ωB97X-D3(BJ) predicts that the gas-phase ligand exchange SiCl4 + AlH3 → SiHCl3 + AlH2Cl has a distance between the newly bonded Si and H atoms in the first product of 1.47 Å, a Mayer bond index for the Si-H bond formed in the first product of 0.94, a Hirshfeld stockholder charge on the first product's silicon atom of 0.35 e, an Al-Cl bond length in the second product (bond formed by the reaction) of 2.10 Å, a Mayer bond order of the new Al-Cl bond in the second product of 1.18 and a Hirshfeld charge on Al in the second product of 0.52 e. r2SCAN-D4//ωB97X-D3(BJ) predicts that the gas-phase electron-impact dissociative ionization e + B(OH)3 → B(OH)2⁺ + OH + 2e (remark: not checked against measurements) has an E_th (thermochemical, 0 K) of 12.94 eV. rev-vdW-DF2//r2SCAN+rVV10 gives the reaction NH3(g) + CH3* → NH2* + CH4(g) (exchange with a surface group; the molecule's H atom bonds to the surface group's C atom, and the rest of the molecule stays on the surface) at a surface Ga atom on otherwise H-covered GaN(0001), with one Sc atom in the nearest like top site that isn't bonded to the site (H on three top atoms in four, a neighbouring Ga bears H, 1.05 nm² cell) (remark: not checked against measurements; the surface rearranged as it relaxed) a binding energy before reaction (negative if bound) of -0.90 eV, a reaction energy ΔE, separated reactants → separated products of 0.22 eV and an E(adsorbed products) − E(separated reactants), before desorption of 0.45 eV. HSE06 on r2SCAN geometries predicts that an O atom (bonded to 1 In and 2 Ga at 1.84 to 2.12 Å) (the lower in coupling of 2 such) in amorphous indium gallium zinc oxide with an atomic ratio of In:Ga:Zn = 2:2:1 (melt-quench model no. 4, without defects) (remark: such values missed their lab check; a learned potential made the glass) has a nuclear quadrupole coupling constant C_Q of ¹⁷O of 5.82 MHz. HSE06-D3(BJ)//r2SCAN+rVV10 predicts that the reaction O-H* + ZrCl4 → O-ZrCl3* + HCl on amorphous SiO2 with 4.1 OH per nm² (1.45 nm² cell) (remark: not checked against measurements; one patch of a glass that a learned potential made; the slab has a lower form) has a ΔE_rxn (separated reactants → adsorbed products) of -1.07 eV, an overall reaction energy, separated reactants to separated products of -0.65 eV and an energy cost of desorbing the volatile by-product of 0.43 eV. rev-vdW-DF2 predicts that CCHCHCHC* + O* → CCHCHCC* + OH* on Mo(110) (remark: this method missed its lab check) has an activation barrier from reactants adsorbed at infinite separation of 1.69 eV. harmonic transition-state theory on r2SCAN+rVV10//rev-vdW-DF2 gives the reaction Ti(NH2)(HF)F2* → Ti(NH2)F2* + HF* on N/Ti-terminated TiN(100) (remark: the same calculation in rev-vdW-DF2 missed its lab check on barriers; freeing the products takes more than this barrier; a reactant or product has no intact minimum) a base-10 logarithm of the forward reaction rate constant in s⁻¹ at 200 °C of 10.2, a base-10 logarithm of the forward reaction rate constant in s⁻¹ at 300 °C of 10.7 and a base-10 logarithm of the forward reaction rate constant in s⁻¹ at 400 °C of 11.1. r2SCAN+rVV10 gives one Ni atom on defect-free freestanding single-layer 1T-HfSe2 (adatom binding site, substrate supercell of 48 atoms) a HOMO level, with the atom-side vacuum level as zero of -5.62 eV and an ε_LUMO relative to E_vac on the atom's side of -4.95 eV. harmonic transition-state theory on RPBE//rev-vdW-DF2 gives the Langmuir–Hinshelwood reaction between Al(CH3CH(CH2)CH3)2* and TiI4* giving Al(CH3CH(CH2)CH3)2I* and TiI3* on an Al-terminated γ-TiAl(110) slab (remark: may include the slab's own magnetism; the program warned about an electronic state; close to its periodic image, so may depend on the cell's size; no saddle was found on the path) a log10 of the backward rate constant in site⁻¹ s⁻¹ at 300 °C and unit coverages of 5.9. r2SCAN+rVV10 gives the reaction Hf(MeCp)2Me(OMe) → Hf(MeCp)2(OMe)* + Me* (Hf(MeCp)2Me(OMe) = methoxo(methyl)bis(methylcyclopentadienyl)hafnium) at a full inhibitor layer of trimethoxy(propyl)silane (bound by Si(nPr)(OMe)3 → SiC6H15O3* + ½ H2; 1.9 per nm²) on bare Ru(0001) surface (supercell area of 1.57 nm²) (remark: an unconfirmed saddle) a r‡(Hf–C) for the reacting atoms of 3.25 Å and a r‡(C–Ru) for the reacting atoms of 2.46 Å. transition-state theory on HSE06-D3(BJ)//r2SCAN+rVV10 gives the reaction O-H* + HfCp(NMe2)3 → O-Hf(C5H5)(NMe2)2* + HNMe2 (HfCp(NMe2)3 = (cyclopentadienyl)tris(dimethylamido)hafnium) on amorphous MoO3 with 4.1 OH/nm² (model of the native oxide on Mo) (surface cell area 1.46 nm², p = 10 Pa) (remark: r2SCAN+rVV10 missed its lab check on sticking probabilities; an upper limit; its electronic state is in doubt; no saddle was found; one patch of a glass that a learned potential made) a log10 of the reactive sticking coefficient at 250 °C of 0.0. HSE06 on r2SCAN geometries predicts that an O atom (bonded to 2 In and 1 Ga; to 2 In, 1 Ga and 1 Zn without the defect; 3.33 Å from the defect) at an O vacancy holding one H (charge -1; as H on metal; the missing O was bonded to 1 In, 1 Ga and 2 Zn; nearest metals Zn at 1.9 Å, Zn at 1.9 Å, In at 2.5 Å, Ga at 2.9 Å and In at 3.4 Å) in amorphous indium gallium zinc oxide with an atomic ratio of In:Ga:Zn = 1:1:2 (remark: such values missed their lab check; a learned potential made the glass; it may ionize in a larger cell; metals trap two of the electrons, and in HSE06 such forms are almost never as stable as charge +1; includes a lasting rearrangement of the glass) has a nuclear quadrupole coupling constant C_Q of ¹⁷O of 4.74 MHz. ωB97M-V//ωB97X-D3(BJ) predicts that gaseous VMe2 (name: dimethylvanadium) has a V 3d component of the MO emptied upon vertical ionization of 70 %, a V 4s component of the MO emptied upon vertical ionization of 22 %, a C 2p component of the MO emptied upon vertical ionization of 5 % and an RMS radius of the orbital vacated by vertical ionization of 1.3 Å. r²SCAN gives a freestanding (100) thin film (t = 0.75 nm) of IrAl [Pm-3m, no. 221] (5-layer slab, Al-terminated on both sides) (remark: this method missed its lab check on elements' work functions; magnetic here, unlike the bulk, perhaps spuriously) a workfunction ϕ of 4.26 eV. HSE06 on r2SCAN geometries gives an O atom (bonded to 2 Ga and 1 Zn; 3.52 Å from the defect) at interstitial H (charge +1; as a hydroxyl; nearest metals Ga at 2.5 Å, Ga at 2.5 Å, Ga at 2.7 Å, Ga at 2.7 Å and Ga at 2.8 Å) in amorphous indium gallium zinc oxide with an atomic ratio of In:Ga:Zn = 1:4:1 (remark: such values missed their lab check; a learned potential made the glass) a nuclear quadrupole coupling constant C_Q of ¹⁷O of 5.73 MHz. HISS gives O vacancy near the amorphous HfO2/amorphous In3GaZn2O8 interface (1.2 Å into the amorphous HfO2 from interface 2, total charge +2, reaction: H in the O vacancy + H on a nearby anion → the vacancy + H2) (remark: one path at one site in one model; an end point may not be fully relaxed; may include a change elsewhere in the stack; not checked against measurements) a barrier height for the reverse reaction of 0.28 eV. r2SCAN-D4//ωB97X-D3(BJ) predicts that the addition reaction MoO2Cl2 + NH3 → Mo(NH2O)(OH)Cl2 in the gas phase (remark: not checked against measurements; spin-contaminated; part of the path wasn't followed, so the barrier may be higher) has an enthalpy of the singlet transition state for step 1 of 2 relative to the separated reactants at 298 K of 256.8 kJ mol⁻¹. r²SCAN gives 3C-SiC (F-43m) with Sb on 6.25% of the C sites (3.0×10²¹ cm⁻³) (periodic array of neutral dopants, at the undoped r2SCAN lattice) (remark: not checked against measurements) a spin-orbit correction to the Fermi energy measured from the conduction band minimum of the undoped host with rigid bands at the same electron density of 0.000 eV. DLPNO-CCSD(T)/CBS//B3LYP-D4 plus ωB97M-V/SMD solvation predicts that the H3O⁺-assisted cleavage of the Si–N bond of Si(NHSiH3)2F-NHSiH3 (a Si3N4 model cluster) by HF in water (3 additional explicit water molecules, 1 M preassociated etchant, associative pathway) (remark: this method missed its lab check; the change with temperature is unreliable; ωB97M-V's Si-N barriers are far below those from measured etch rates) has a log10 of the Eyring rate constant per bond (s⁻¹) at 80 °C and 1 M preassociated etchant of 6.7. rev-vdW-DF2 predicts that Ti_Co in CoSi2(111) (Si-terminated, site depth 0.7 Å) (remark: this method missed its lab check on pure metals; the thin clean slab is slightly more stable with its upper planes slid; reference state: metastable, as the impurity lies lower away from the site) has an impurity segregation energy, E(this site) − E(same site type 3.8 Å deep) of -0.76 eV. DD-PBE0 on HSE06 geometries predicts that an Y interstitial in silicon (Si) (charge +1, spin 1, about C3v symmetry, nucleus: Si with 4 Si at 2.35 to 2.36 Å, 5.99 Å from the atom with the most spin, mean of 3 alike) (remark: the ground state is unsure) has a net spin within the atom's Voronoi cell of 0.007 electrons. ωB97X-D3(BJ) predicts that gaseous ZnF(OH) (name: fluoro(hydroxo)zinc) has a Hirshfeld charge of the zinc atom of 0.67 e, a Hirshfeld charge of the fluorine atom of -0.37 e and a charge on the hydroxy group from Hirshfeld population analysis of -0.29 e. r2SCAN+rVV10 predicts that Gd,Ta-codoped polar orthorhombic Hf0.5Zr0.5O2 (Pca2₁) with 6.25% Gd and 6.25% Ta on the cation sites (zero stress, one Hf14Zr14Gd2Ta2O64 special quasirandom structure (SQS)) (remark: not checked against measurements) has a one third of the trace of the optical dielectric tensor of 4.92. r2SCAN+rVV10 gives the reaction Si-N + H2 → Si-H + H-N of one molecule with one Si-N bond in a-Si2N2O (post-reaction structure, one 1.77 Å bond selected for a low transition state, 4 N on the attacked Si, 3 Si on the leaving N, angles to that bond at N of 120° and 132°) (remark: a learned potential made the glass) a Bader charge on Si at the site of attack of 2.99 e, a Bader charge of the leaving nitrogen of -1.95 e, a Bader charge q of the attacking H from the incoming molecule of -0.68 e and a Bader charge q(H) of the transferred atom of 0.41 e. rev-vdW-DF2 predicts that the breakup of surface-bound CCN into adsorbed CN and a C adatom on the Si-terminated (011) face of IrSi (unit cell edges b < a < c) (remark: not checked against measurements) has a reaction energy with each species adsorbed separately of 0.74 eV. RPBE-D3//r2SCAN+rVV10 predicts that PH3 adsorbed on hydroxylated monoclinic HfO2(001), with 7.6 bridging OH per nm² (coverage 0.95 per nm², intact) (remark: not checked against measurements) has an E_ads (negative for stable adsorption) of -0.42 eV. r2SCAN+rVV10 gives the removal of one surface atom as NO(g) on initially bare cubic TaN(100), after replacing 7.8 N per nm² by O (cell area 0.77 nm²) (remark: not checked against measurements; a rebuilt layer, which a real surface needn't reach; an upper bound; its electronic state is in doubt; the starting surface has a lower form) an E_removal (easiest site found, any ligands from the surface) of 8.84 eV. GGA-PBEsol gives the band of the Ge-P stretch of PH2 bonded to Ge (mixed with the motion of the slab's own bonds; one mode per cell) at the reacting site after the step PH3(g) → PH2* + H* (at two bonded surface atoms (bare Ge and bare Ge)) on Ge(110) surface with all other sites capped by H (simulation cell of 1.4 nm²) (remark: the product may have lower forms) a band position (harmonic approximation) of 331 cm-1. HSE gives a vacancy on the Ga sublattice neighboring a F dopant on an O site in beta-gallium oxide (charge 0, spin 1, on the Ga site with 4 O at a mean 1.84 Å and the O site with 3 Ga at a mean 1.91 Å, about C1 symmetry, nucleus: Ga with 6 O at 1.92 to 2.10 Å, 1.98 Å from the atom with the most spin, mean of 2 alike) (remark: the isotropic part lacks core polarization) a gallium-69 contact hyperfine constant of -41.8 MHz and a b(⁶⁹Ga) (axial hf term, A∥ = a + 2b) of -0.38 MHz. optB88-vdW//r2SCAN+rVV10 predicts that the reaction Si2Cl6 → Si2Cl5* + Cl* on bare Cu(111) surface (supercell area of 0.88 nm²) (remark: not checked against measurements) has a reaction energy to the adsorbed products relative to the separated reactants (annealed surface) of -1.48 eV. scalar-relativistic r2SCAN predicts that the Al–S pair (neutral atoms, isolated) (state: lowest found, energy reference: free atoms) (remark: not checked against measurements) has a potential energy of interaction with the atoms 0.9 Å apart of 81.81 eV, a potential energy of interaction with the atoms 1 Å apart of 55.65 eV, a potential energy of interaction with the atoms 1.1 Å apart of 37.61 eV, a potential energy of interaction with the atoms 1.2 Å apart of 24.38 eV, a potential energy of interaction with the atoms 1.3 Å apart of 14.57 eV and a potential energy of interaction with the atoms 1.4 Å apart of 7.532 eV. GGA-PBEsol predicts that LiCu2Sn [P63/mmc, no. 194] (r2SCAN-relaxed structure) has a ballistic-limit conductance per cross-sectional area, current crossing the (0001) plane of 0.588 ×10¹⁵ S/m², a ballistic-limit conductance per cross-sectional area, current crossing the (10-10) plane of 0.544 ×10¹⁵ S/m², a ballistic-limit conductance per cross-sectional area, current crossing the (11-20) plane of 0.544 ×10¹⁵ S/m² and a ballistic-limit conductance per cross-sectional area, current crossing the (10-11) plane of 0.561 ×10¹⁵ S/m².